DFT results

| Compound | Space group | Theory | Remark | top zone-centre optical mode [cm-1] |
|---|---|---|---|---|
| Bi2Sb2Se3Te3 | P2/m | LDA | without LO-TO splitting | 174 |
| Sc5GeTe5 | C2/m | PET-MAD-S 1.6 (machine-learned potential) | without LO-TO splitting | 233 |
| Co3Ni2Si5 | P4/mmm | PET-OMat-S (machine-learned potential) | without LO-TO splitting | 361 |
| MgRuNiGa | F-43m | PBEsol | without LO-TO splitting | 338 |
| BaPbF6 | R-3 | PET-MAD-S 1.6 (machine-learned potential) | without LO-TO splitting | 515 |
| Y4AgIn | P4/mmm | PET-OMat-S (machine-learned potential) | without LO-TO splitting | 136 |
| Pd2Au2Al | I4/mmm | PBEsol | without LO-TO splitting | 326 |
| CoNi4 | R-3m | MEAM (force field) | without LO-TO splitting | 301 |